DFT results

DFT (r2SCAN) gives Zr2RhAs [P21/m] an interband ε2 (3 eV) of 15 and an interband ε2 (5 eV) of 11. DFT (r2SCAN) gives HfZrZn [I4mm] a unscreened plasma energy of free electrons of 4.07 eV, a least unscreened plasma energy over polarisations of 3.15 eV, a lowest plasmon of 15.69 eV, a sunlight absorbed by an opaque piece of 45 %, a daylight through a 10 nm film of 19 % and a width of hyperbolic range of 0.00 eV. r²SCAN+rVV10 gives CsEuS2 [#194] a wavelength (dip in reflectance) of 430 nm and a reflectance (dip in reflectance) of 13 %. DFT (r2SCAN) gives TiRh6Ge [#123] a reflectance (450 nm) of 69 %, a reflectance (550 nm) of 67 %, a reflectance (633 nm) of 67 % and a reflectance (650 nm) of 66 %.